Simulation summary

When near-interface V_N, SiO2 on the polar faces of GaN (0.7 Å into the GaN from interface 2, the N face, (000-1), of GaN against SiO2, at a site bonded to 3 Ga + 1 Si) is calculated with r²SCAN (remark: one site in one model; shallow levels aren't counted; the defect moves or rebonds away from this site; includes a wider rearrangement of the stack), the stable charge with the Fermi level at the VBM of GaN is 3 e and the stable charge with the Fermi level at the CBM of GaN is 1 e.

When a Si dangling bond (backed by three N) with added F near the interface of Si3N4 on the polar faces of GaN (1.0 Å into the amorphous Si3N4 from interface 2, the N face, (000-1), of GaN against Si3N4) is calculated with HSE (remark: one site in one model; shallow levels aren't counted; a lower structure may be missing; the carrier is trapped on other atoms nearby), the stable charge with the Fermi level at the VBM of GaN is 2 e and the stable charge with the Fermi level at the CBM of GaN is 0.00 e.